Calculated properties

DFT (r2SCAN) predicts that neutral Ge_Si (site 2 of 5) in orthorhombic MoW3GeSi7 (space group Imm2, no. 44) (36-atom cell) has an electronic density of states near the Fermi level (within about 0.4 eV) of 0.111 states/eV per atom.